Computed values

transition-state theory on rev-vdW-DF2//r²SCAN+rVV10 predicts that the etch step (*Si)(*SiH)2SiH + HCl(g) → (*SiH)2SiHCl + *SiH (HCl breaking the Si-Si back bond) on (110) surface of silicon with every outermost atom terminated by a single hydrogen atom (1.25 nm² supercell) (remark: r2SCAN+rVV10 missed its lab check on barriers) has a log₁₀ of the barrier-crossing rate (s⁻¹ per free site) from the gas phase at 25 °C and 1 Torr of -28.2, a log₁₀ of the barrier-crossing rate (s⁻¹ per free site) from the gas phase at 250 °C and 1 Torr of -14.8, a log₁₀ of the barrier-crossing rate (s⁻¹ per free site) from the gas phase at 600 °C and 1 Torr of -7.5 and a common logarithm of the rate coefficient in s⁻¹ for crossing the barrier from the adsorbed state at 25 °C of -21.7.

transition-state theory on ωB97M-V//r²SCAN+rVV10 predicts that the reaction O-InMe2* + NH3 → O-InMe(NH2)* + CH4 (co-reactant's ligand exchange; following O-H* + InMe3 → O-InMe2* + CH4; the grafted In is bonded to one O and one OH of the surface) on α-cristobalite SiO2(101) with 4.9 Q3 silanols (single Si-OH) per nm² (surface cell area 1.63 nm²) (remark: r2SCAN+rVV10 missed its lab check on barriers) has a log10 r (r in s⁻¹ per free site), from the gas phase at 1 Torr and 200 °C of -2.2, a log10 r (r in s⁻¹ per free site), from the gas phase at 1 Torr and 300 °C of -1.4, a log10 r (r in s⁻¹ per free site), from the gas phase at 1 Torr and 400 °C of -0.8, a log10 of the rate coefficient in s⁻¹ for crossing the barrier out of the adsorbed state at 100 °C of -3.7, a log10 of the rate coefficient in s⁻¹ for crossing the barrier out of the adsorbed state at 200 °C of -0.4 and a log10 of the rate coefficient in s⁻¹ for crossing the barrier out of the adsorbed state at 300 °C of 1.7.

transition-state theory on HSE06-D3(BJ)//r²SCAN+rVV10 with a CCSD(T) cluster correction predicts that the reaction H(g) + Cl* → HCl(g) (abstraction by a radical) at a surface Si atom on Cl-covered Si(001)-2×1, with one Ge atom just under the site (2.36 nm² cell) (remark: r2SCAN+rVV10 missed its lab check on barriers) has a log10 r (r in s⁻¹ per free site), from the gas phase at 1 Torr and 400 °C of 2.0, a log10 r (r in s⁻¹ per free site), from the gas phase at 1 Torr and 600 °C of 2.9, a log10 r (r in s⁻¹ per free site), from the gas phase at 1 Torr and 800 °C of 3.5 and a log10 r (r in s⁻¹ per free site), from the gas phase at 1 Torr and 1000 °C of 3.9.